First-principles data

Calculations on Cu in an interstitial position adjacent to substitutional Ge in diamond cubic silicon (charge 0, spin 1/2, about C2v symmetry, nucleus: Si with 4 Si at 2.35 Å, 4.77 Å from the atom with the most spin, mean of 2 alike) with HSE06 (remark: probably depends on the cell's size) yield a spin-up minus spin-down electron count in the atom's Voronoi cell of 0.028 electrons, a site-projected net spin of s character (PAW sphere) of 0.008 electrons and a N_p↑ − N_p↓ in the atom's PAW sphere of 0.007 electrons.
With PBEsol, we obtain for non-polar orthorhombic (Pbcn) HfO2 with Si on 3.12% of the cation sites and Sn on 3.12% of the cation sites (stress-free, one quasi-random Hf30SiSnO64 cell) (remark: not checked against measurements) a pseudocubic lattice parameter, shortest axis of 4.886 Å, a middle pseudocubic lattice parameter of 5.171 Å and a maximum pseudocubic lattice parameter of 5.681 Å.
Calculations on Ga-site Cu in GaAl3P4 (P-43m) (atomically ordered alloy) with DD-RSH-CAM yield a d_NN(Cu–P) at q = 0 of 2.34 Å, an off-center distance of the Cu dopant, charge state 0 of 0.17 Å, a d_NN(Cu–P) at q = -1 of 2.38 Å, an off-center distance of the Cu dopant, charge state -1 of 0.00 Å, a d_NN(Cu–P) at q = -2 of 2.34 Å and an off-center distance of the Cu dopant, charge state -2 of 0.01 Å.
With G0W0@ωB97X-D3(BJ)//ωB97X-D3(BJ), we obtain for gaseous TaMeCl4 (name: tetrachloro(methyl)tantalum) (remark: not checked against measurements) a binding energy of occupied level 13 counted down from the HOMO, degenerate levels counted once of 22.6 eV, a binding energy of occupied level 14 counted down from the HOMO, degenerate levels counted once of 24.7 eV, a binding energy of occupied level 15 counted down from the HOMO, degenerate levels counted once of 25.0 eV and a binding energy of occupied level 16 counted down from the HOMO, degenerate levels counted once of 25.5 eV.
With r²SCAN+rVV10, we obtain for H-terminated Ge(110) (one H per top Ge atom) with 1.5 H per nm² additionally adsorbed (cell area 1.36 nm²) (remark: a rebuilt layer, which a real surface needn't reach) a number of severed backbonds in the slab cell of 1.
With PBEsol on rescaled r²SCAN geometries, we obtain for O trapped at a vacancy of Ta in TiTaN2 (I4_1/amd) (remark: not checked against measurements; the real crystal is probably full of vacancies, unlike this ideal one; the lone vacancy reconstructs, with one Ti atom moved from its own site to a site of Ta) a base-10 logarithm of the number of vacancies per host atom needed to bind half of the oxygen atoms at 100 °C of -17.9, a base-10 logarithm of the number of vacancies per host atom needed to bind half of the oxygen atoms at 400 °C of -10.1 and a base-10 logarithm of the number of vacancies per host atom needed to bind half of the oxygen atoms at 800 °C of -6.5.
With rev-vdW-DF2//r²SCAN+rVV10, we obtain for the reaction Sn(NMe2)4 → Sn(NMe2)3* + NMe2* (dissociative adsorption) on bare monoclinic ZrO2(-111) (1.33 nm² cell) (remark: not checked against measurements) a reactant adsorption energy (negative if bound) of -2.79 eV, a reaction energy ΔE_r with respect to the isolated reactants of -2.45 eV and a reaction energy from separated reactants to product at the most stable site found of -3.04 eV.
With optB88-vdW//rev-vdW-DF2, we obtain for Ir(hfac)(CO)2 adsorbed on Ir(111) precovered with 11.2 Al per nm² (1.61 nm² cell, hfac: hexafluoroacetylacetonate) (remark: the same calculation in rev-vdW-DF2 missed its lab check on clean surfaces; the surface itself rearranges; it may split as it lands; the search may have missed a lower arrangement of the layer) a binding energy to the surface (negative if bound) of -5.96 eV.
Calculations on a Zn atom (neighbours O at 1.89, 2.02, 2.03 and 2.05 Å; nearest metal In at 2.77 Å; 1.33 Å from the defect) at an O vacancy (charge +2; the missing O was bonded to 3 In and 1 Zn; nearest metals Zn at 1.3 Å, In at 2.3 Å, In at 2.4 Å, In at 2.9 Å and Zn at 3.2 Å) in indium zinc oxide (amorphous, 5 In per 1 Zn) with HSE06 on r²SCAN geometries (remark: such values missed their lab check; a learned potential made the glass; includes a lasting rearrangement of the glass) yield a ⁶⁷Zn quadrupole coupling constant (C_Q) of -25.4 MHz and a quadrupole asymmetry parameter η of 0.30.
With r²SCAN, we obtain for a free-standing 0.89 nm thick (100) film of tantalum carbide (Fm-3m) (number of atomic layers: 4, T: 300 K, transport axis: [011]) (remark: not checked against measurements) a ballistic electrical conductance per unit transverse length of 11.6 G₀/nm, a ballistic conductance normalised to cross-sectional area of 1.01 ×10¹⁵ S/m², a conductance per unit cross section relative to bulk in the ballistic limit of 0.937 and a fraction of bulk conductivity at the same constant scattering time of 0.825.
Calculations on a free-standing (100) film of 7 cation layers cut from rock salt (Fm-3m) MgO (3×3 cell, bare, doped with 1 Ba for Mg per 79 Å² cell, dopants in the outermost cation layer) with r²SCAN on r²SCAN+rVV10 geometries (remark: not checked against measurements) yield a solution energy (taking up rock-salt BaO and giving off rock-salt MgO) of -0.046 eV per Ba and a dopant-induced shift in the vacuum-level step ΔE_vac (dopant side minus far side) of -1.39 eV.
With optB86b-vdW, we obtain for a PtSSe (S-Pt-Se from the bottom) on ZrS2 bilayer in AbC BcA stacking (anion positions in capital letters, lowest plane first, strained to remove the lattice mismatch) (remark: not checked against measurements) an electrostatic potential offset between vacuum plateaus (top minus bottom) of 711.0 mV, an in-plane rigid-layer mode frequency of 13.7 cm^-1 and an out-of-plane rigid-layer mode frequency of 33.7 cm^-1.